First-principles data

Rh3Ca4C5 [C2/m]; DFT-r2SCAN; real permittivity ε′ at 633 nm 2.8; imaginary relative permittivity (2nk) at 633 nm 7.3
CuAl2 [Pnma]; DFT-r2SCAN; real permittivity ε′ at 633 nm -20; imaginary relative permittivity (2nk) at 633 nm 29
IrMn3Ti4 [Pmmm]; DFT-r2SCAN; real permittivity ε′ at 633 nm 5.0; imaginary relative permittivity (2nk) at 633 nm 24
Pt3SrP [P4mm]; DFT-r2SCAN; real permittivity ε′ at 633 nm -3.4; imaginary relative permittivity (2nk) at 633 nm 18
hexagonal PbPt; DFT-r2SCAN; real permittivity ε′ at 633 nm -13; imaginary relative permittivity (2nk) at 633 nm 16
Pd5Ni2La4 [P2/m]; DFT-r2SCAN; real permittivity ε′ at 633 nm 3.3; imaginary relative permittivity (2nk) at 633 nm 17
Zn2RhBa [Cmcm]; DFT-r2SCAN; real permittivity ε′ at 633 nm -4.1; imaginary relative permittivity (2nk) at 633 nm 16
SrRhC2 [P41]; DFT-r2SCAN; real permittivity ε′ at 633 nm 5.1; imaginary relative permittivity (2nk) at 633 nm 7.8
ZnIn7 [Fm-3m]; DFT-r2SCAN; real permittivity ε′ at 633 nm -44; imaginary relative permittivity (2nk) at 633 nm 17
InZnCu6 [Pmm2]; DFT-r2SCAN; real permittivity ε′ at 633 nm -18; imaginary relative permittivity (2nk) at 633 nm 5.3
BiIrMg [F-43m]; DFT-r2SCAN; real permittivity ε′ at 633 nm -3.5; imaginary relative permittivity (2nk) at 633 nm 15
Ga2Cu2PtNi2 [C2/m]; DFT-r2SCAN; real permittivity ε′ at 633 nm -5.5; imaginary relative permittivity (2nk) at 633 nm 20
Ga2RuCa [Pnma]; DFT-r2SCAN; real permittivity ε′ at 633 nm 4.9; imaginary relative permittivity (2nk) at 633 nm 15
GaSc3 [Immm]; DFT-r2SCAN; real permittivity ε′ at 633 nm 0.95; imaginary relative permittivity (2nk) at 633 nm 19
Y4C2O [Imma]; DFT-r2SCAN; real permittivity ε′ at 633 nm 3.8; imaginary relative permittivity (2nk) at 633 nm 8.4
Ag5Ir2La4 [P2/m]; DFT-r2SCAN; real permittivity ε′ at 633 nm -3.9; imaginary relative permittivity (2nk) at 633 nm 17
WErC2 [Pnma]; DFT-r2SCAN; real permittivity ε′ at 633 nm 6.7; imaginary relative permittivity (2nk) at 633 nm 19
Ca2ScPd2 [P4/mbm]; DFT-r2SCAN; real permittivity ε′ at 633 nm -5.3; imaginary relative permittivity (2nk) at 633 nm 13
ScCu2In [P63/mmc]; DFT-r2SCAN; real permittivity ε′ at 633 nm -0.88; imaginary relative permittivity (2nk) at 633 nm 23
RhAuTe2 [R-3m]; r2SCAN+rVV10; real permittivity ε′ at 633 nm 13; imaginary relative permittivity (2nk) at 633 nm 14
Y3HfGa12 [P4/mmm]; DFT-r2SCAN; real permittivity ε′ at 633 nm -12; imaginary relative permittivity (2nk) at 633 nm 30
Pd3Ni2Ti [Cmmm]; DFT-r2SCAN; real permittivity ε′ at 633 nm -1.9; imaginary relative permittivity (2nk) at 633 nm 35
Ir2BaAsP [I4mm]; DFT-r2SCAN; real permittivity ε′ at 633 nm 4.4; imaginary relative permittivity (2nk) at 633 nm 11
InAuMg3 [C2/m]; DFT-r2SCAN; real permittivity ε′ at 633 nm -8.8; imaginary relative permittivity (2nk) at 633 nm 26